First-principles data

| Formula | Symmetry | Method | Largest local d moment surviving at long times in the paramagnet [μ_B] | Maximum equal-time d-shell moment [μ_B] |
|---|---|---|---|---|
| Sr3TiCr2O9 | P3m1 | PBEsol+DMFT | 1.722 | 2.277 |
| cubic BaMoO₃ | - | PBEsol+DMFT | 0.493 | 1.790 |